Calculated properties

DFT-PBEsol run on Cl diffusion along the Σ11 (332)[1-10] symmetric tilt grain boundary in fcc Cu (remark: the same calculation in r2SCAN missed its lab check) finished: Q along [1-10] (formation + migration) = 0.92 eV, Q along [11-3] (formation + migration) = 1.53 eV, change in diffusion activation energy from bulk to boundary (direction of lowest activation energy) = -0.67 eV, ΔQ + E_seg for the direction of lowest activation energy, with ΔQ = Qgb − Q_bulk = -1.52 eV